DFT results

Task: estimate the r²SCAN+rVV10 result for Hg3In2Te6 (No. 5).
Answer: total magnetic moment per atom 0.00 μB per atom

Task: estimate the r²SCAN+rVV10 result for Cs2Cu2SnTe4 (No. 72).
Answer: total magnetic moment per atom 0.00 μB per atom